Simulation summary

Hf4IrAu (#123), (110) face, 4.6 Å slab
functional: PBEsol
specific surface energy: 2.0 J m-2

Ni8InSn2 (#71), (001) face, 16.4 Å slab
functional: HSE06
electron work function: 4.6 eV

SrCaMg2Zn2Ge4 (#21)
functional: PET-OMAD-S (machine-learned potential)
shear sound speed (polycrystalline): 2.395 km/s
elastic-constant Debye temperature TD: 289.6 K

Zr4SiGeAs2Te4 (#121)
functional: BEEF-vdW
remark: doubtful: it includes the strain energy of another functional's geometry
mixing energy relative to Zr2GeAsTe2 and Zr2SiAsTe2 in the P-4m2 structure: 23.10 meV/atom